First-principles data

compound & system & method & remark & C_Q(¹⁷O) [MHz] & electric-field-gradient (EFG) asymmetry η \\
\hline
a-InGaZnO$_{4}$ cooled at a rate of 270 × 10¹² K/s & O atom (bonded to 2 In, 1 Ga and 1 Zn; 2.64 Å from the defect) at interstitial H (charge +1; as a hydroxyl; nearest metals Zn at 2.6 Å, Ga at 2.7 Å, In at 2.7 Å, Zn at 2.7 Å and Zn at 2.8 Å) & DFT-r2SCAN & such values missed their lab check; a learned potential made the glass; the sign means little, as η is near 1 & -0.72 & 0.99 \\